{"formula": "VMo2TaC4", "sg": "R3m", "case": "-1.5% biaxial strain in the (10-10) plane", "xc": "revPBE", "D(E) averaged from about 0.2 eV below to about 0.2 eV above EF [states/eV per atom]": 0.495}